DFT results

Formula; Space group; Theory; Result
InSbSe₃; Cc, No. 9; DFT-PBEsol; average distance from the In site to its 6 nearest neighbors 2.984 Å
Nb₆SiW; Pm3̄, No. 200; SevenNet-0 (machine-learned potential); E_f -0.19 eV/atom